First-principles data

HSE06 hybrid DFT predicts that a near-interfacial V_Si center in a SiO2-on-Si(110) stack (d = 6.7 Å into Si from interface 1, 4 bonded Si neighbours) (remark: one site in one model; this method missed its lab check) has an E(+1/0) − E_V, with E_V of Si of 0.19 eV, an E_CBM(Si) − ε(+1/0) of 0.93 eV, a (+1/0) charge transition level above the VBM of amorphous SiO2 of 3.74 eV, an E_c − E(+1/0), amorphous SiO2 of 3.73 eV, an E(0/-1) − E_V, with E_V of Si of 0.67 eV and an E_CBM(Si) − ε(0/-1) of 0.46 eV.